a shorted capacitor of polar (Pca21) Hf0.5Zr0.5O2 (001) between O-ended RuO2(100) electrodes, 8 cation planes thick, ordered alloy, rutile RuO2 strained to fit the film, abrupt single-domain model, polarization counted from cubic fluorite, with 1/2 N added for each outermost cation at its top interface; r2SCAN+rVV10 (remark: not checked against measurements; an energy is sensitive to spin); [E(P↑) − E(P↓)]/A -0.59 J m⁻²